Formula & Symmetry & Case & Functional & Remark & Result \\
\hline
amorphous In-Ga-Zn-O (In:Ga:Zn = 2:3:1) & - & Ga atom (bonded to 5 O; 3.79 Å from the defect) at an O vacancy holding two H (charge +2; as one H on metal and a hydroxyl; the missing O was bonded to 1 In and 2 Ga; nearest metals Ga at 1.8 Å, In at 2.2 Å, Ga at 2.5 Å, Ga at 3.4 Å and Ga at 3.8 Å) & HSE06 on r²SCAN geometries & such values missed their lab check; a learned potential made the glass & gallium-71 quadrupolar coupling C_Q 18.1 MHz \\
amorphous Al2O3 with 7.2 OH per nm² & - & C atom (in a molecule with no bond to the surface; bonded to 2 C and F; one of 2 alike) of intact adsorbed hexafluorobutadiene, coverage 0.90 per nm² & PBEsol ΔSCF on r²SCAN+rVV10 geometries & not checked against measurements; one small patch, and a learned potential made the glass; the surface is metastable, as it has a lower form & core-level C 1s binding-energy shift relative to C bonded to 2 C and F in gaseous C$_{4}$F$_{6}$ -1.46 eV \\
fluorinated (10$\bar{1}$0)-oriented wurtzite ZnO, fluorine areal density 11.9×10¹⁴ cm⁻² & - & ligand transfer F* + Si(CH3)3(OCH3) → OCH3* + SiF(CH3)3, which hands OCH3 to a top Zn atom (originally bonded to 4 F and 1 O), in-plane supercell area: 1.34 nm2 & HSE06-D3(BJ)//r²SCAN+rVV10 & r2SCAN+rVV10 missed its lab check on barriers; a higher saddle may lie on the way; the surface is metastable, as it has a lower form & activation energy from the adsorbed state 0.66 eV; E$_{TS}$ relative to the separated reactants -0.13 eV; transition-state energy relative to the adsorbed products 0.94 eV; largest cumulative energy rise from any state to a later one on the reaction and desorption pathway 0.66 eV \\
GaN & - & S incorporated on the N sublattice next to Mg incorporated on the Ga sublattice, charge 0, atom: Mg with 3 N at 1.99 Å and 1 S at 2.36 Å, part of the defect & r²SCAN ΔSCF & such values missed their lab check, which had only other elements; the frozen core may make Mg's shifts 10 to 20% too large & ΔE$_{B}$(Mg 2p) relative to Mg_Ga (q = -1) 0.66 eV; Mg 2p initial-state CLS vs. Mg_Ga (q = -1) 0.72 eV; final-state screening term in ΔE$_{B}$(Mg 2p) relative to Mg_Ga(q = -1) -0.06 eV \\
zinc-blende SiGe & - & Mn incorporated on the Si sublattice, an ordered alloy, charge -2, spin 5/2, about Td symmetry, nucleus: Ge with 4 Si at 2.39 to 2.41 Å, 6.06 Å from the atom with the most spin, mean of 12 alike & HSE & - & spin density integrated over the atom's Voronoi cell 0.007 electrons; net s-electron spin within the atom's projector augmented-wave sphere 0.001 electrons; p-orbital spin population in the atom's PAW sphere 0.004 electrons \\
monoclinic HfO$_{2}$ & P2$_{1}$/c & interstitial Ir atom, charge +2, spin 1/2, about Ci symmetry, nucleus: O with 1 Ir at 2.01 Å and 3 Hf at 2.13 to 2.23 Å, 2.01 Å from the atom with the most spin, mean of 2 alike & HSE & - & smallest-magnitude principal value of the ¹⁷O hyperfine tensor 0.51 MHz; principal component of A(¹⁷O) with the second-largest magnitude 2.04 MHz; ¹⁷O A-tensor eigenvalue of largest magnitude -9.33 MHz; A$_{iso}$^core(¹⁷O) 1.46 MHz \\
amorphous SiO2 with 4.1 OH per nm² & - & band of the Si-O stretch of OH bonded to Si (mixed with the motion of the slab's own bonds; one mode per cell) at the reacting site after the step O-H* + (O)2Hf(C5H5)(NMe2)* → (O)3Hf(C5H5)* + HNMe2 (earlier: HfCp(NMe2)3 binds at O-H and loses NMe2 as HNMe2, then the grafted group loses NMe2 as HNMe2 to another O-H), 1.5 nm² cell & rev-vdW-DF2 & one small patch, and a learned potential made the glass; the product may have lower forms & bond length averaged over the stretching bonds 1.628 Å \\
NaCl-type AlN with 16.7% Zn and 16.7% Ge substitution on the cation sublattice & - & unstressed, disorder represented by a single Al$_{32}$Zn$_{8}$Ge$_{8}$N$_{48}$ quasirandom cell & HSE06 on r²SCAN+rVV10 geometries & the same calculation in r2SCAN+rVV10 missed its lab check & E − E$_{wz}$ 501.2 meV per formula unit \\